Computed values

r2SCAN predicts that a Hf atom occupying a Cd lattice site in NaCl-type cadmium selenide (on 1 of 16 sublattice sites) has an a-axis lattice constant of 5.699 angstrom, a mean dopant-site bond length (CN = 6) of 2.707 angstrom and a ΔV/V (per-atom volumes) of 0.735 %.
r2SCAN predicts that NaLi3Ca4Tl4Sn4 [No. 215] has a density of 5.980 g cm⁻³, an average nearest-neighbor distance of 3.198 angstrom, an a-axis lattice constant of 7.462 angstrom, an average distance between Na and its 8 nearest neighbours of 3.297 angstrom and an average distance between Li and its 8 nearest neighbours of 3.210 angstrom.
HSE06+D3(BJ) gives a neutral Cu interstitial in Hf2Ti2S5Se3 [No. 6] (calculated in a cell of 24 atoms) a calculated width of the largest electronic gap close to EF of 0.359 eV and a calculated highest occupied to lowest unoccupied eigenvalue gap of 0.000 eV.
WC gives a neutral Bi-site vacancy in Sc8Bi3AsTe4 [No. 166] (supercell size: 32 atoms, reference: pure elements) (remark: doubtful: it includes the strain energy of another functional's geometry) an E_form of 2.9 eV.
r2SCAN+D3(BJ) predicts that a neutral Sc-site vacancy in BaSc2HfO6 [No. 26] (calculated in a cell of 40 atoms) has a total magnetic moment per cell of 3 μB and a maximum atom-resolved spin moment of 0.777 μB.
PBEsol gives a Ga atom occupying a Si lattice site in CoPdSi [No. 129] (on 1 of 8 sublattice sites) an energy of substitution of 1.2 eV.
PBEsol predicts that a thin film exposing the (110) face of Fr2Se (thickness ~15 Å, Cs replacing the outermost Fr atoms) has an average nearest-neighbor distance of 3.576 angstrom, a distance between the outermost atomic planes of 11.84 angstrom and a nearest-neighbor distance between a substituted site and the rest of the film of 3.572 angstrom.
SevenNet-l3i5 (machine-learned potential) gives YTiCu3Pd3 [Pm] a Debye temperature (elastic) of 250.7 K.
r2SCAN gives silver carbonate [No. 174] an a-axis lattice constant of 9.119 angstrom and a unit-cell parameter c of 3.233 angstrom.
HSE06 predicts that the (001) surface of Mo4AlS8 [I-4m2] (14.5 Å film) has a magnetic moment of 0.1 μ_B/atom.
HISS predicts that Sr2NiTaO6 [No. 87] has a maximum atom-resolved spin moment of 0.924 μB.
PBEsol predicts that Y4Ag2ZnAl [No. 166] has a volume of 23 Å³/atom.
r2SCAN predicts that BeCd2SeTe2 [No. 119] has a harmonic mean of the directional hole effective masses of 0.273 m0.
Stillinger-Weber (force field) gives Cd3Zn3TeS3Se2 [No. 8] a G_VRH of 35.30 GPa, a VRH-averaged elastic modulus E of 90.37 GPa, a maximum zone-centre phonon frequency ω_max of the modelled cell of 424.8 cm-1, an excess enthalpy over a mechanical mixture of Cm Cd3Zn3S4Se2 and Cm Cd3Zn3Te4Se2 of 6.572 meV per atom, a Poisson's ratio (Hill) of 0.280 and a vL (polycrystal) of 4.748 km/s.
SCAN+rVV10 gives the (100) surface of CaRhGeSi2 [I4mm] (8.3 Å film) (remark: doubtful: it includes the strain energy of another functional's geometry) a specific surface energy of 1.2 J m-2.
MACE-MPA-0 (machine-learned potential) predicts that a neutral Si-on-Mn antisite in Y2MnSi2 [C2/m] (30-atom cell, from the pure elements) has an E_form of 0.3 eV.